Computed values

Q: What does r²SCAN on r²SCAN+rVV10 geometries give for a surface Ga atom (bonded to 3 N, and to Ru of the adsorbate; 0.3 Å above the adsorbate-free surface's top heavy atom) beside intact adsorbed RuCp2 on GaN(10-10) (clean surface) (adsorbed at a surface density of 1.01 × 10¹⁴ per cm²) (remark: partly dissociated, with a bond stretched by over 18%)?
A: The net Bader charge of the gallium atom in the ground state is 1.24 e and the Bader charge of Ga with the core hole (hole charge included) is 1.38 e.

Q: What does r2SCAN give for a carbon atom occupying an oxygen lattice site complexed with a zinc atom occupying a gallium lattice site in monoclinic Ga2O3 (net charge +3, O and Ga sites with O–Ga bond lengths of 1.84–1.94 Å (×3) and 1.84–1.87 Å (×4) respectively)?
A: The Bader effective charge of an individual Ga atom at a distance of 3.2 Å from the defect center is 1.85 e, the Bader effective charge of an individual O atom at a distance of 3.3 Å from the defect center is -1.28 e, the Bader effective charge of an individual Ga atom at a distance of 3.3 Å from the defect center is 1.97 e, the Bader effective charge of an individual O atom at a distance of 3.5 Å from the defect center is -1.30 e, the Bader effective charge of an individual Ga atom at a distance of 3.8 Å from the defect center is 1.98 e and the avg. Bader charge (2 O sites, 3.9 Å from defect center) is -1.29 e.

Task: estimate the r²SCAN on r²SCAN+rVV10 geometries result for a surface Ga atom (bonded to 3 As, and to N of the adsorbate; 0.2 Å below the adsorbate-free surface's top heavy atom) beside intact adsorbed Ta(NMe2)5 on GaAs(110) (clean surface) (adsorbed at a surface density of 0.74 × 10¹⁴ per cm²).
Answer: net Bader charge of the gallium atom in the ground state 0.90 e and Bader charge of Ga with the core hole (hole charge included) 0.88 e